Calculated properties

crystal; symmetry; functional; E_CBM − E_pin for n-type doping [eV]; p-type doping limit relative to the valence band maximum [eV]
tetragonal Ag2CdSiTe4; I-4; the study of doping limits (r²SCAN+rVV10, against HSE06's band edges); 0.77; 0.19